Computed values

At the RS-DDH level, ordered AlP₀.₅As₀.₅ in R3m (under biaxial strain of +2.25% in the (0001) plane) shows a calculated electronic band gap of 2.0 eV.
At the r²SCAN+D3(BJ) level, Cs₂NaIrCl₆ in Fm3̄m shows a calculated electronic band gap of 1.9 eV.
At the PBEsol0+SOC level, ordered Au₂ZrSe₁.₅S₁.₅ in Cm shows a calculated electronic band gap of 1.8 eV.
At the HSEsol+SOC level, LaGa2Si2 in P-3m1 shows a calculated electronic band gap of 0.0 eV.
According to r²SCAN+D4, In₆NP₄As in P3m1 has a calculated electronic band gap of 0.0 eV.
At the HSE06 level, TiMo₄AlC₂ in P6̄m2 (lattice fixed to that of TiNb₄AlC₂) shows a calculated electronic band gap of 0.0 eV.
At the r2SCAN level, ordered Ba₀.₅Sr₀.₅InO₃ in Fm3̄m shows a calculated electronic band gap of 0.0 eV.
According to HISS, ordered In₀.₅Ga₀.₅Y₂Sb₃ in Cm has a calculated electronic band gap of 0.0 eV.
At the PBEsol+DMFT level, LaFeGe₃ in I4mm shows a calculated electronic band gap of 0.0 eV.
At the HSE06 level, ordered Cd₀.₂₅Hg₀.₂₅Zn₀.₅S in P4̄2m (shear strain of +1.8% between the [110] and [001] directions) shows a calculated electronic band gap of 2.0 eV.
According to HSE06, B₆P₂AsSb₃ in P3m1 has a calculated electronic band gap of 0.8 eV.
At the r²SCAN+D3(BJ) level, Hf2SnPtSe8 in P2/m (+2.4% uniaxial strain along [100], other dimensions held) shows a calculated electronic band gap of 0.0 eV.
As measured, ZrSi2 (Cmcm) has a band gap of 0 eV (metallic, no gap). At the r²SCAN+SOC level, ZrSi2 in Cmcm shows a calculated electronic band gap of 0.0 eV.
At the PBE0 level, Rb₂NiBr₅ in I4mm (lattice fixed to that of Cs₂NiBr₅) (remark: doubtful: the step to a band edge, which was taken from another method's bands, may not hold here) shows a calculated electronic band gap of 1.8 eV.
At the LC-ωPBE level, magnesium hexafluorostannate (MgSnF₆) in Fm3̄m (pressurized to 8 GPa) shows a calculated electronic band gap of 14.0 eV.
At the HSE06 level, Cd2Mg4S3Se3 in P3m1 shows a calculated electronic band gap of 2.5 eV.
At the r2SCAN level, BeZn4Se4Te in Cm shows a calculated electronic band gap of 1.9 eV.
According to DD-r²SCANH, ordered Cd₀.₄Zn₀.₆S₀.₄Te₀.₆ in R3m has a calculated electronic band gap of 1.2 eV.
According to HSE06, BaAu2B2 in I4/mmm (on the lattice of BaRh2B2) has a calculated electronic band gap of 0.0 eV.
According to HSEsol, MgNb₂B₆ in P6/mmm has a calculated electronic band gap of 0.0 eV.
According to HISS, Ag₈Al in I4/mmm (+3% biaxial strain in (110), no Poisson relaxation) has a calculated electronic band gap of 0.0 eV.
At the HSE06 level, Sc3GaN4 in Cmmm (-1.5% biaxial strain in the (010) plane, other dimensions held) shows a calculated electronic band gap of 1.5 eV.
According to r²SCAN+D4, CaCdOS in P63mc (on the lattice of CaCdOSe) has a calculated electronic band gap of 2.1 eV.
At the HISS level, Al₂B₂SbAs₃ in Cm (remark: doubtful) shows a calculated electronic band gap of 0.4 eV.